diamond cubic Si (space group Fd-3m), Sn on Si's site next to interstitial Co, charge +1, spin 1, about C2v symmetry, nucleus: Si with 4 Si at 2.35 to 2.36 Å, 4.53 Å from the atom with the most spin, mean of 4 alike
functional: DD-PBE0 on HSE06 geometries
remark: the isotropic part lacks core polarization
isotropic hyperfine constant a(²⁹Si): -4.36 MHz
b(²⁹Si) (A∥ = a + 2b): -0.84 MHz

HfSiO4 (space group I41/amd), F on O's site next to N on O's site, charge +1, spin 1/2, about Cs symmetry, nucleus: Si with 3 O at 1.62 to 1.63 Å and 1 N at 1.74 Å, 1.74 Å from the atom with the most spin
functional: PBEsol on HSE06 geometries
remark: the isotropic part lacks core polarization
isotropic hyperfine constant a(²⁹Si): 30.7 MHz
b(²⁹Si) (A∥ = a + 2b): 0.97 MHz

4H-silicon carbide, Ru replacing Si, 4H polytype, charge +1, spin 1/2, on the hexagonal site of Si, about C1 symmetry, nucleus: Si with 4 C at 1.88 to 1.91 Å, 3.11 Å from the atom with the most spin
functional: DD-PBE0 on HSE06 geometries
remark: sensitive to the k-mesh; the isotropic part lacks core polarization
isotropic hyperfine constant a(²⁹Si): -23.2 MHz
b(²⁹Si) (A∥ = a + 2b): -4.30 MHz

α-quartz SiO2 (space group P3221), Hf on Si's site next to Sn on Si's site, charge +1, spin 1/2, about C1 symmetry, nucleus: Si with 4 O at 1.60 to 1.62 Å, 4.67 Å from the atom with the most spin
functional: DD-PBE0 on HSE06 geometries
remark: the isotropic part lacks core polarization
isotropic hyperfine constant a(²⁹Si): 0.61 MHz
b(²⁹Si) (A∥ = a + 2b): -0.12 MHz

Si2N2O (space group Cmc21), Al on Si's site next to O on N's site, charge +1, spin 1/2, about C1 symmetry, nucleus: Si with 1 O at 1.60 Å and 3 N at 1.70 to 1.76 Å, 1.76 Å from the atom with the most spin
functional: HSE06
remark: the isotropic part lacks core polarization
isotropic hyperfine constant a(²⁹Si): 24.7 MHz
b(²⁹Si) (A∥ = a + 2b): -0.21 MHz

zinc-blende SiGe, interstitial Mn, an ordered alloy, charge +1, spin 2, about C3v symmetry, nucleus: Si with 4 Ge at 2.39 to 2.40 Å, 4.61 Å from the atom with the most spin, mean of 6 alike
functional: DD-PBE0 on HSE06 geometries
remark: the isotropic part lacks core polarization
isotropic hyperfine constant a(²⁹Si): -2.72 MHz
b(²⁹Si) (A∥ = a + 2b): -0.30 MHz

β-silicon nitride (space group P63/m), Os replacing Si, charge +1, spin 1/2, about Cs symmetry, nucleus: Si with 4 N at 1.73 Å, 5.36 Å from the atom with the most spin, mean of 2 alike
functional: PBEsol on HSE06 geometries
remark: the isotropic part lacks core polarization
isotropic hyperfine constant a(²⁹Si): -3.49 MHz
b(²⁹Si) (A∥ = a + 2b): -0.41 MHz